Simulation summary

Crystal & Space group & System & Method & Remark & Result & experimental value \\
\hline
DyNiSb & F-43m & Hf substituting for Dy, 25% Hf & GGA-PBEsol & doubtful & density of states within about 0.4 eV of the Fermi level 1.295 states/eV per atom & - \\
Mo2SeTe3 & P3m1 & neutral Te vacancy (site 2 of 3), 24-atom cell & rVV10 & - & mean outward shift of the defect site's first shell of neighbours -0.049 Å; largest shift of a host atom 0.064 Å & - \\
full-Heusler Ru2AlTi & - & Nb-on-Al substitution (NbAl), 12.5% Nb-doped & GGA-PBEsol & doubtful & density of states within about 0.4 eV of the Fermi level 0.578 states/eV per atom & - \\
Ga2SeS & P63mc & freestanding sheet, 4-layer & HSE06@PBE & doubtful & ionization energy 6.3 eV & - \\
Cd5SeTe4 & R3m & - & GGA-PBEsol & doubtful: it includes the strain energy of another functional's geometry & formation energy -0.4 eV per atom & - \\
Li2MnCoAs2 & P-4m2 & (001) surface, 6.2 Å film & GGA-PBE & doubtful & magnetic moment 0.2 μB per atom & - \\
arsenopyrite iron arsenic sulfide(001) surface & - & slab thickness = 5.3 Å & GGA-PBEsol & doubtful & mean distance to the nearest neighbour 2.174 Å; distance between the film's outermost nuclei 3.350 Å; shortest distance between two atoms 2.115 Å & - \\
ZnHgSSe(11-20) surface & P3m1 & slab thickness = 10.1 Å & RPBE & - & ionization energy 5.6 eV & - \\
SrZrO3 (strontium zirconate) & Pnma & (001) face, slab thickness = 8.7 Å & GGA-PBE & - & mean distance to the nearest neighbour 2.132 Å; distance between the film's outermost nuclei 7.682 Å; shortest distance between two atoms 1.931 Å & - \\
SnS2 & Fd-3m & - & GGA-PBE & - & bulk modulus 38 GPa & SnS2 (berndtite, P-3m1): bulk modulus 29 GPa (single crystal, isothermal, linear P-V fit to 5 GPa, static compression) \\
Au4N3F3 & C2 & - & GGA-PBE & - & lattice constant a 11.19 Å; lattice constant b 4.263 Å; lattice constant c 8.101 Å; density 9.514 g/cm³; mean distance to the nearest neighbour 2.042 Å; β of the conventional cell 126.8 ° & - \\
CaZn2P2 & P-3m1 & - & HSE & - & calculated band gap 1.5 eV & - \\
GeSb2Te4 (GST124) & R3m & freestanding sheet, 2-layer & r2SCAN+rVV10 & doubtful & ionization energy 4.2 eV & - \\
KFeCl3 & Pnma & (001) surface, 7.1 Å film & LDA & - & electron affinity 4.1 eV & - \\
VTiSi4(001) surface & P2/c & slab thickness = 8.7 Å & LDA & - & mean distance to the nearest neighbour 2.425 Å; distance between the film's outermost nuclei 7.558 Å; shortest distance between two atoms 2.394 Å & - \\
Ni2GeSi & P21/m & (010) surface, 5.1 Å film & GGA-PBE & - & density of states within about 0.2 eV of the Fermi level 0.508 states/eV per atom & - \\